Calculated properties

SrCaSi [P31m], neutral nitrogen interstitial (N_{i}), 27-atom cell, from the pure elements by PBEsol+D3(BJ) (remark: doubtful: it includes the strain energy of another functional's geometry) -> defect formation enthalpy ΔH_f -1.98 eV
HgZn7S6Se2 [P3m1], neutral selenium-site vacancy (V_{Se}) (site 2 of 2), 48-atom cell, from the pure elements by PBEsol -> defect formation enthalpy ΔH_f 3.39 eV